Calculated properties

- hexagonal YAuSb (P6<sub>3</sub>/mmc): DFT-r2SCAN minimum Au–Sb interatomic distance 2.78 Å, minimum Y–Au interatomic distance 2.98 Å, minimum Y–Sb interatomic distance 3.16 Å
- orthorhombic Y<sub>4</sub>CBiSb (Cmcm): r²SCAN+rVV10 minimum Y–C interatomic distance 2.39 Å, minimum Y–Bi interatomic distance 3.16 Å, minimum Y–Sb interatomic distance 3.16 Å
- rhombohedral Sc<sub>8</sub>CAs<sub>3</sub>S<sub>3</sub> (R-3m): DFT-r2SCAN minimum Sc–C interatomic distance 2.34 Å, minimum Sc–S interatomic distance 2.63 Å, minimum Sc–As interatomic distance 2.64 Å
- Ta3Mo4Cr (P4/mmm): DFT-r2SCAN minimum Mo–Cr interatomic distance 2.67 Å, minimum Ta–Mo interatomic distance 2.75 Å
- monoclinic La<sub>3</sub>Ni<sub>2</sub>Ga<sub>4</sub> (C2/m): DFT-r2SCAN minimum Ni–Ga interatomic distance 2.54 Å, minimum La–Ga interatomic distance 2.99 Å, minimum La–Ni interatomic distance 3.02 Å
- triclinic KAg(SO<sub>4</sub>)<sub>2</sub> (P-1): DFT-r2SCAN minimum S–O interatomic distance 1.45 Å, minimum Ag–O interatomic distance 2.02 Å, minimum K–O interatomic distance 2.79 Å
- rhombohedral CsRbIn<sub>2</sub>I<sub>6</sub> (R3): r²SCAN+rVV10 minimum In–I interatomic distance 2.94 Å, minimum Rb–I interatomic distance 3.76 Å, minimum Cs–I interatomic distance 3.86 Å
- orthorhombic RbYbInTe<sub>3</sub> (Cmcm): r²SCAN+rVV10 minimum In–Te interatomic distance 2.77 Å, minimum Yb–Te interatomic distance 3.17 Å, minimum Rb–Te interatomic distance 3.69 Å